Computed values

Compound	Space group	System	Theory	Remark	Result
magnesium-doped HfO2 in the polar Pca2_1 phase, Mg on 3.12% of cation sites with compensating V_O on 1.56% of O sites	-	(111)-oriented film at -2% epitaxial strain, biaxial, one Hf31MgO63 special quasirandom structure, uniform switching through the t-phase	r2SCAN	not checked against measurements	barrier height for polarization switching 56.6 meV per formula unit; ΔE between final and initial polarization states, E_final − E_initial, with dopants kept on their original sites 12.3 meV per formula unit; ½ΔP on switching, c-axis component 51.5 μC/cm²
reduced-density amorphous InGaZnO4 (ρ = 4.75 g cm⁻³)	-	In atom (bonded to 5 O; to 6 O without the defect; 2.61 Å from the defect) at an O vacancy holding one H (charge -1; as H on metal; the missing O was bonded to 2 In, 1 Ga and 1 Zn; nearest metals Zn at 2.1 Å, Ga at 2.2 Å, In at 2.6 Å, Ga at 3.2 Å and In at 3.2 Å)	HSE06 on r2SCAN geometries	such values missed their lab check, which had only other elements; a learned potential made the glass; it may ionize in a larger cell; metals trap two of the electrons, and in HSE06 such forms are almost never as stable as charge +1; includes a lasting rearrangement of the glass	nuclear quadrupole interaction constant C_Q(¹¹⁵In) -364 MHz
single gas-phase pair of neutral Al and Sb atoms	-	most stable electronic state found, E = 0 for the dissociated atoms	scalar-relativistic CCSD(T)	not checked against measurements	energy relative to the separated atoms at R = 2 Å 0.270 eV; energy relative to the separated atoms at R = 2.2 Å -0.933 eV; energy relative to the separated atoms at R = 2.4 Å -1.492 eV
heavily silicon-doped InAs (F-43m, 1.1×10²¹ dopant atoms/cm³ on 6.25% of the indium sites)	-	regular array of uncharged dopant atoms, r2SCAN+rVV10-optimized cell of the undoped host, spin-orbit effects omitted	TASK on r2SCAN geometries	the same calculation in HSE06 missed its lab check; the sampled k-points may miss some valleys	Fermi level with the valence band maximum set to zero 1.901 eV; increase in the optical gap ΔE_g,opt 1.385 eV; optical (conductivity) effective mass of electrons 0.281 mₑ; bare free-carrier plasmon energy 2.34 eV
C2H2 on a NiSi(010) surface terminated by both Ni and Si atoms (indexed with b < a < c)	-	-	r2SCAN+rVV10//rev-vdW-DF2	the same calculation in rev-vdW-DF2 missed its lab check on binding energies	ΔG_ads (harmonic approximation, 200 °C, 10 Pa) -1.83 eV; ΔG_ads (harmonic approximation, 300 °C, 10 Pa) -1.57 eV; ΔG_ads (harmonic approximation, 400 °C, 10 Pa) -1.31 eV
amorphous phase of In-Ga-Zn-O with 1:3:6 cation stoichiometry	-	O atom (bonded to 1 In, 2 Ga and 1 Zn; 2.71 Å from the defect) at interstitial H (charge +1; as a hydroxyl; nearest metals Ga at 2.4 Å, Zn at 2.4 Å, Ga at 2.6 Å, In at 2.9 Å and Ga at 3.1 Å)	r2SCAN	not checked against measurements; a learned potential made the glass; without the cell's charged background, about 0.2 eV higher per unit of positive charge; with the core hole its sign may differ	initial-state O 1s core-level shift (CLS) from the mean O binding energy in the defect-free film 0.51 eV; ΔE_B(O 1s, initial state) with respect to the same site in the defect-free cell 0.21 eV
Rh on Ru's site in amorphous Ru72B28	-	mean over sites	RPBE on r2SCAN geometries	not checked against measurements; a learned potential made the glass; sites were chosen for an easy hop of the host's atom	E_b(solute–V_Ru), neighbouring pair, positive for attraction 0.10 eV; activation barrier for a jump into an adjacent vacant Ru site 0.52 eV
Al3Sc (L12, Cu3Au structure type), Σ5 (210)[001] symmetric tilt GB, Si on Al site	-	areal solute density 1/1.12 nm⁻²	r2SCAN	not checked against measurements	lowest segregation energy, referenced to a substitutional site in bulk Al3Sc (negative values favour segregation) -0.52 eV
indium-doped Hf0.5Zr0.5O2 in the polar Pca2_1 phase, In on 18.8% of cation sites with compensating V_O on 4.69% of O sites	-	zero external stress, one Hf13Zr13In6O61 SQS supercell, one domain, index 1 for the long axis and 3 for the polar axis, pointing along P relative to fluorite	LDA	not checked against measurements; the polar phase is strongly distorted; a more distorted form of the stress-free polar phase is lower	piezoelectric modulus d33 -0.5 pm/V; piezoelectric modulus d31 2.0 pm/V; piezoelectric modulus d32 -2.4 pm/V; piezoelectric modulus d15 1.6 pm/V; piezoelectric modulus d24 12.8 pm/V; effective d33,f of a film clamped by its substrate, along c -0.88 pm/V
one Kr atom on free-standing monolayer h-BN with a triangular nine-atom hole (six B and three N) whose 9 rim atoms each carry one H	-	transition-state structure for through-plane transport	r2SCAN+rVV10	-	d_⊥ from the sheet midplane 0.01 angstrom; lateral dist. to defect center 0.42 angstrom; Kr Bader charge 0.01 e; nearest-neighbour Kr(guest)–H(sheet) separation 2.39 angstrom; mean outward in-plane relaxation of the nearest atoms around the opening, away from the guest 0.10 angstrom; maximal single-atom displacement in the host sheet 0.42 angstrom
the gas-phase reaction [Ga(OH)3]2 → 2 Ga(OH)3	-	-	a collision-limit estimate on PBE0-D3(BJ)	not checked against measurements	upper bound on log10(k∞/s⁻¹) at 200 °C -1.3; upper bound on log10(k∞/s⁻¹) at 300 °C 2.0; upper bound on log10(k∞/s⁻¹) at 400 °C 4.4
Ni2ScAl	No. 225	structure optimized with r2SCAN	PBEsol + Boltzmann transport with a constant mean free path	not checked against measurements	transverse orbital magnetoresistance Δρ/ρ at Bλ = 100 T nm (averaged over three axes) 0.83 %; transverse orbital magnetoresistance Δρ/ρ at Bλ = 1000 T nm (averaged over three axes) 26 %; longitudinal orbital magnetoresistance Δρ/ρ at Bℓ = 100 T nm, averaged over three axes 0.23 %; longitudinal orbital magnetoresistance Δρ/ρ at Bℓ = 1000 T nm, averaged over three axes 4.8 %
antipolar orthorhombic Pbca HfO2 with a bismuth cation fraction of 6.25% and a compensating oxygen-vacancy concentration of 1.56% of O sites	-	zero stress, one Hf30Bi2O63 special quasirandom structure (SQS)	r2SCAN+rVV10	not checked against measurements	ΔE relative to the polar Pca2_1 phase -12.7 meV per formula unit
the aqueous oxidation of the Si-H bond of Si(SiH3)2F-H (a cluster model of silicon) by HO2⁻	-	3 further explicit waters, etchant at 1 mol/L, multistep oxidation	ωB97M-V/SMD//B3LYP-D4	this method missed its lab check	ΔE_el(separated reactants → reactant complex) -38.8 kJ/mol; relative electronic energy of the adduct intermediate (separated reactants set to zero) -91.4 kJ/mol; E_el(product complex) − E_el(separated reactants) -512.9 kJ/mol
Si-terminated C49-TiSi2(021) (lattice parameters a < c < b) covered with atomic titanium	-	periodic surface cell of 1.36 square nanometres	RPBE//rev-vdW-DF2	not checked against measurements; the surface itself rearranges; lies above a mixture of thinner and denser layers in rev-vdW-DF2	mean formation energy per adsorbate at 7.4 per nm², against Ti(s) -0.15 eV
the reaction Rh(C2H4)* → Rh* + C2H4* on Rh(211)	-	-	rev-vdW-DF2	this method missed its lab check; the saddle is mainly another motion than the bond's breaking	activation barrier relative to the adsorbed reactant 0.50 eV
HfCl2(OAc) + Cl⁻ channel of DEA to gaseous HfCl3(OAc)	-	-	r2SCAN-D4//ωB97X-D3(BJ)	not checked against measurements	thermochemical threshold E_th(0 K) 1.65 eV
the 180° domain wall on (100) in polar orthorhombic (Pca21) Hf0.5Zr0.5O2	-	with the tetragonal pattern reversed and the polar layers in register, cations ordered in planes that alternate along a	PBEsol	not checked against measurements	E_DW 241.3 mJ/m²; barrier for the whole domain wall to move one step, with oxygen crossing the cation plane 51.0 mJ/m²; change in polarization across the wall, with oxygen crossing the cation plane 133.9 μC/cm²
*Al(CH3CH(CH2)CH3)2Br → *Al(CH3CH(CH2)CH3)2 + *Br on γ-TiAl(110) (Al-terminated)	-	-	harmonic transition-state theory on r2SCAN+rVV10//rev-vdW-DF2	the same calculation in rev-vdW-DF2 missed its lab check on barriers; the slab's lower magnetic state isn't used	log10 of the forward rate constant in s⁻¹ at 200 °C 10.8; log10 of the forward rate constant in s⁻¹ at 300 °C 11.1; log10 of the forward rate constant in s⁻¹ at 400 °C 11.3; log10 of the reverse rate constant in s⁻¹ at 300 °C, per site at unit coverages 11.3; common logarithm of the reaction probability per molecule striking the surface from the gas at 300 °C 0.0
subsurface interstitial O under the Si-terminated IrSi(011) surface	-	axes b < a < c, the most weakly bound atom of an adsorbed layer of 5.1 O atoms/nm² (4 per cell), with the others left on the surface, most stable site 2.15 to 4.3 Å deep	BEEF-vdW on rescaled rev-vdW-DF2 geometries	the same calculation in rev-vdW-DF2 missed its lab check on pure metals; the layer reconstructs the surface, and other reconstructions may be lower; a whole plane shifted sideways, so it may depend on the slab's size; metastable, as a structure with another adatom moved lies lower; reference state: metastable, as a structure with a displaced host atom lies lower	relative energy vs. surface O 1.98 eV
Y,Ce-codoped polar orthorhombic (Pca2_1) HfO2 with Y on 12.5% and Ce on 6.25% of the cation sites and compensating vacancies on 3.12% of the O sites	-	stress-free, one Hf26Y4Ce2O62 SQS, most favourable unconstrained ferroelectric reversal path identified in a cell of 32 f.u.	r2SCAN	not checked against measurements; the polar phase is strongly distorted	barrier height for polarization switching 69.0 meV per formula unit
aqueous-phase oxidation of GaCl2(H2O)-AsH2 (a model cluster for GaAs) with Br2 at the Ga-As bond	-	extra explicit H2O: 3, etchant: 1 mol/L, reaction type: multistep oxidation	PBE0-D3(BJ)/SMD//B3LYP-D4	this method missed its lab check; includes the metal's uptake of water; the metal may hold too few waters	product-complex free energy at 25 °C, referenced to the free reactants -198.4 kJ/mol
the reaction SiI3CH3* → CH3* + SiI3* on Mo(110)	-	-	optB88-vdW//rev-vdW-DF2	the same calculation in rev-vdW-DF2 missed its lab check; it probably has a faster way to split; only an estimate, as no saddle converged; a reactant or product has no intact minimum	E_a,app (from the gas-phase reactant) -1.13 eV
an isolated pair of neutral Ne and Zn atoms	-	lowest electronic state found, the interaction energy over the bare nuclei's repulsion	scalar-relativistic r2SCAN	not checked against measurements	φ(r = 2.8 Å) 4.68e-05; φ(r = 3 Å) 2.42e-05